DFT results

a Ga vacancy with added 3 H near the interface of amorphous SiO2 on amorphous InGaZnO4 (model 2) (2.4 angstroms inside the InGaZnO4 (amorphous) from interface 1) was studied in r2SCAN (remark: one site in one model; includes a wider rearrangement of the stack; an unsure charge correction; not checked against measurements), where its energy required to remove 3 H as free atoms, with E_F at the VBM of amorphous InGaZnO4 equals 12.86 eV.